GaB2N2P in P3m1 | GGA-PBE (remark: doubtful: it includes the strain energy of another functional's geometry) | ΔH_f: -0.28 eV atom⁻¹
Pb2TeS in P4/mmm | LDA | average volume per atom: 28.6 Å³/atom
MnI3O9 in P21 | r²SCAN | maximum local spin moment: 3.750 Bohr magnetons
InGaAl2N4 in P-42m | r²SCAN+rVV10 | calculated E_g: 2.37 eV
La2MoSbSe2 in P-4m2, at p = 2 GPa | AM05 | calculated E_g: 0.00 eV
SnGeSi2O8 in Cmm2, -3% (001) biaxial strain | r²SCAN | hole effective mass m_h* harmonically averaged over directions: 1.320 m_0 | energy relative to the unstrained structure: 26.43 meV atom⁻¹ | ⟨σ_∥⟩ (tension positive): -15.72 GPa
HfWO4 in Pc | GGA-PBEsol | lattice constant a: 5.013 Å | unit-cell parameter b: 5.014 Å | cell parameter along the c axis: 5.298 Å | ρ: 10.89 g/cc | mean nearest-neighbour distance: 2.038 Å | lattice angle β of the conventional cell: 102.5 °
Hg8STe7 in Pmmm | PET-OMat-S (machine-learned potential) | ΔH_f: 0.02 eV atom⁻¹
Fe5Mn3 in Cmmm | GGA-PBE (remark: doubtful) | ΔH_f: 0.07 eV atom⁻¹
Pb2SnTiS6 in Amm2 | GGA-PBE | calculated smallest direct gap: 1.317 eV
SnGeSe2 in Pmn21, +0.8% (010) biaxial strain | SCAN | hole effective mass m_h* harmonically averaged over directions: 0.238 m_0
Si2CGe in Cm, +1.2% (010) biaxial strain | GGA-PBEsol (remark: doubtful) | energy relative to the unstrained structure: 2.173 meV atom⁻¹